Simulation summary

compound & system & theory & remark & result \\
\hline
silicon (100) surface in the 2×1 reconstruction with one iodine atom at each end of every dimer & etch step (*Si)2(*SiI)SiI + H2O(g) → (*Si)2(*SiI)Si(OH) + HI(g) (H2O replacing I), computational cell spanning 1.18 nm² in the surface plane & r2SCAN+rVV10 & includes the strain of a crowded layer; its k-points omit Γ, so the gap may be too wide & calculated gap between the highest occupied and lowest unoccupied levels of the thin slab before reaction, including surface states 1.40 eV; calculated E$_g$ of the thin slab at the TS, surface states included 1.36 eV; calculated HOMO–LUMO gap of the thin slab after the step (including surface states, any gaseous product removed) 1.35 eV \\
SiO$_2$ (amorphous) with 2.1 × 10¹⁴ OSiMe3/cm² and 2.1 × 10¹⁴ OH/cm² & etch step (*O)3Si(OH) + HF(g) + NH3(g) → (*O)2SiF(OH) + *OH + NH3(g) (HF breaking the Si-O back bond, with NH3 as the proton's relay), Si center with Si-O distances of 1.60, 1.61, 1.62 and 1.65 Å before reaction, 1.61 Å bond cleaved, 1.45 nm² simulation cell & HSE06-D3(BJ)//r2SCAN+rVV10 & one patch of a glass that a learned potential made; one site of one small amorphous model & calculated gap between the highest occupied and lowest unoccupied levels of the thin slab before reaction, including surface states 6.50 eV; highest occupied level of the slab relative to the vacuum level before reaction -7.68 eV; lowest unoccupied level of the slab relative to the vacuum level before reaction -1.18 eV; calculated HOMO–LUMO gap of the thin slab after the step (including surface states, any gaseous product removed) 6.53 eV; E$_{HOMO}$ of the reacted slab (E$_{vac}$ = 0, any gas product removed) -7.60 eV; lowest unoccupied energy level of the slab relative to vacuum after the reaction step and removal of any gaseous product -1.07 eV \\
β-Si3N4(0001) with 6.0 Si-H and 6.0 NH per nm² & etch step (*N)2(*NH)SiH + HCl(g) → (*N)(*NH)SiHCl + *NH (HCl breaking the Si-N back bond (to *N)), 1.50 nm² cell & HSE06-D3(BJ)//r2SCAN+rVV10 & - & calculated gap between the highest occupied and lowest unoccupied levels of the thin slab before reaction, including surface states 4.92 eV; highest occupied level of the slab relative to the vacuum level before reaction -5.74 eV; lowest unoccupied level of the slab relative to the vacuum level before reaction -0.82 eV; calculated E$_g$ of the thin slab at the TS, surface states included 4.96 eV; calculated electronic gap of the thin slab model with surface-bound products, counting surface states 4.96 eV \\